Calculated properties

Y5Mo2C7 (#65)
functional: r2SCAN
Drude plasma energy ħΩ_p: 2.36 eV
square root of the mean-square Fermi velocity: 3.56 ×10⁵ m/s
product of resistivity and mean free path: 35.2 ×10⁻¹⁶ Ω m²
minimum unscreened plasma frequency: 1.33 eV
ωp,max: 3.02 eV
resistivity–mean free path product along the best axis: 21.8 ×10⁻¹⁶ Ω m²

ZnMn2F6 (P42/mnm)
functional: HSE06
computed energy band gap: 4.56 eV